{"compound": "CaPdH6", "space_group": "R-3m", "method": "DFT (PBEsol)", "Θ_D (elastic) [K]": 456.0}